Computed values

compound  space group  system  method  remark  result
InAlLa2O6  R-3  -  hybrid DFT (HSE06)  without LO-TO splitting  top zone-centre optical mode 709 cm⁻¹
InRh2Li  Fm-3m  -  HISS  -  atomic volume 15 Å³ per atom
Sc2Co3Ir3B4  Cmmm  -  DFT (PBEsol)  -  K_0 256 GPa
AlGa5P2Sb4  P3m1  -  PET-OMAD-S (machine-learned potential)  -  Voigt–Reuss–Hill shear modulus 29.53 GPa; Young's modulus E in the Hill approximation 75.34 GPa; elastic modulus C11 98.00 GPa; elastic modulus C12 35.46 GPa; elastic modulus C13 30.74 GPa; elastic modulus C33 114.7 GPa
Y2ZnAl  Amm2  -  DFT (PBEsol)  -  atomic volume 23 Å³ per atom
Zn2AuLaSi  Imm2  -  DFT (PBEsol)  -  polycrystalline longitudinal sound velocity 4.380 km/s; aggregate shear-wave velocity V_S 2.377 km/s; elastic-constant Debye temperature T_D 296.9 K
In2C3N6  C2/m  -  r2SCAN+D4  -  atomic volume 11 Å³ per atom
Ga2InCd3P3Se3  Cm  -  rMS-RPBEl  -  m_h* (harmonic average over directions) 0.178 m₀; alloy formation enthalpy from the R3m parent compounds CdInPSe and CdGaPSe -2.214 meV atom⁻¹
SrGe2Bi  P4/mmm  -  DFT (r2SCAN)  doubtful  average Fermi velocity 5.678 10⁵ m/s
AlSc2YN4  R-3m  -  WC  doubtful: it includes the strain energy of another functional's geometry  formation energy -1.7 eV atom⁻¹
ZrAuAl  P63/mmc  +3% uniaxial strain along [11-20], other dimensions held  BEEF-vdW  -  electronic density of states near the Fermi level (within about 0.2 eV) 0.866 states/eV per atom; E_strained − E_unstrained 10.80 meV atom⁻¹; applied uniaxial stress (σ > 0 for tension) 6.032 GPa
InCu2Ba  Pmma  -  AM05  doubtful: it includes the strain energy of another functional's geometry  formation energy -0.1 eV atom⁻¹